First-principles data

1. diamond-cubic germanium, complex of a substitutional S atom and a substitutional B atom, at the measured lattice, charge 0, spin 1/2, about Cs symmetry, nucleus: Ge with 3 Ge at 2.42 to 2.43 Å, with the most spin: r2SCAN on HSE06 geometries net spin on the atom (in its Voronoi cell) 0.455 electrons